DFT results

1. BaAgBi (P63/mmc): r2SCAN total magnetic moment per atom 0.00 μB per atom
2. Cl$_{5}$GaTl$_{3}$ (P$\bar{3}$, #147): PBE total magnetic moment per atom 0.00 μB per atom
3. Br$_{6}$S$_{2}$Ti$_{3}$ (P$\bar{3}$m1, #164): r2SCAN+rVV10 (remark: the magnetic order is undecided) total magnetic moment per atom 0.18 μB per atom
4. ordered Mn$_{2}$CoGa$_{0.5}$Al$_{0.5}$ (P1, #1): r2SCAN total magnetic moment per atom 2.12 μB per atom
5. AlCuF$_{5}$ (P2/m, #10): r2SCAN total magnetic moment per atom 0.00 μB per atom
6. Be$_{2}$MnN$_{2}$ (C2/c, #15): PBE total magnetic moment per atom 0.00 μB per atom
7. LiGdScAl (F-43m): r2SCAN total magnetic moment per atom 0.00 μB per atom
8. Cs$_{4}$KMnS$_{4}$ (C2/c, #15): PBE total magnetic moment per atom 0.00 μB per atom